DFT results

Compound & Symmetry & Case & Method & Remark & Result \\
\hline
Mo$_6$RuNi & Pm$\bar{3}$, No. 200 & - & HSE06 & - & incompressibility 287 GPa \\
SnMo2S5Se & Cm & -2% biaxial strain in the (001) plane & r2SCAN+rVV10 & - & direction-averaged in-plane stress σ$_{ip}$ (positive for tension) -2.206 GPa \\
Pd$_2$CuSn & I4/mmm, No. 139 & - & LDA & doubtful: it includes the strain energy of another functional's geometry & heat of formation -0.40 eV per atom \\
LiZnAs & P6$_3$/mmc, No. 194 & - & PET-OMAD-S (machine-learned potential) & - & elastic stiffness constant C$_{44}$ 35.08 GPa; Hill-averaged Poisson ratio 0.178; polycrystalline longitudinal sound velocity 4.953 km s⁻¹; aggregate shear-wave velocity V$_S$ 3.099 km s⁻¹; Θ$_D$ (elastic) 390.3 K \\
YOBr & P4/nmm & - & GW (G₀W₀@r2SCAN) & - & calculated VBM–CBM gap 6.69 eV \\
InCu$_3$O$_2$ & P2, No. 3 & - & PBEsol & - & heat of formation -0.40 eV per atom \\
Na$_4$SrAs$_2$ & R$\bar{3}$m, No. 166 & - & r2SCAN+SOC & - & heat of formation -0.74 eV per atom \\
Na$_2$BiSbSe$_4$ & P2/m, No. 10 & - & MACE-MPA-0 (machine-learned potential) & - & volume 27.2 Å³/atom \\
Y$_6$Pd$_2$Li$_3$Ag & I4mm, No. 107 & - & r2SCAN & - & heat of formation -0.32 eV per atom \\
Cd$_2$SeS & C2/m, No. 12 & - & PET-OMat-S (machine-learned potential) & - & volume 22.4 Å³/atom \\
KNS$_3$ & R3m, No. 160 & - & r2SCAN & - & lowest zone-center optical phonon frequency (negative if imaginary) 41.12 1/cm \\
LaPtNAs & P4/nmm, No. 129 & - & r2SCAN & - & density of states within about 0.2 eV of the Fermi energy 0.381 states/eV per atom \\
CuBS$_2$ & I$\bar{4}$2d, No. 122 & - & HSE06 & - & heat of formation -0.46 eV per atom \\
Sc$_2$PdAu$_3$ & P4mm, No. 99 & - & HSE06 & - & volume 18.0 Å³/atom \\
Sr$_2$YAgTe$_4$ & P2/m, No. 10 & - & LDA & - & calculated VBM–CBM gap 0.37 eV \\
Ba$_2$HfOS$_3$ & Immm, No. 71 & - & r2SCAN & - & lowest zone-center optical phonon frequency (negative if imaginary) 14.63 1/cm \\
Ag$_2$SiS$_3$ & P2$_1$/c, No. 14 & - & r2SCAN & - & lowest zone-center optical phonon frequency (negative if imaginary) 26.73 1/cm; average high-frequency dielectric constant 5.807; static refractive index n(0) averaged over directions 2.410 \\
Cs$_2$KH$_6$N$_3$ & Cm, No. 8 & - & HISS+SOC & doubtful: the cell and its end members may not have kept one structure & ΔE$_{mix}$ vs. Cm CsH$_2$N and Cm KH$_2$N 3.622 meV atom⁻¹ \\
FeInBaF6 & P3m1, no. 156 & - & SevenNet-0 (machine-learned potential) & without LO-TO splitting & top zone-centre optical mode 447 1/cm \\
BaB2GeO6 & R-3 & +1.5% uniaxial strain along [0001], other dimensions held & r2SCAN+D3(BJ) & without LO-TO splitting & top zone-centre optical mode 1238 1/cm \\
MgZn$_5$CdTe$_7$ & Cm, No. 8 & - & DD-r2SCANH & - & calculated VBM–CBM gap 2.32 eV \\
CoAuSn & I4/mmm, No. 139 & - & AM05 & - & heat of formation 0.00 eV per atom \\
IrCu & R$\bar{3}$m, No. 166 & - & MS2 & - & heat of formation 0.11 eV per atom \\
Sc$_3$Ni$_2$Zn & P4/mmm, No. 123 & - & PBEsol & - & volume 16.1 Å³/atom \\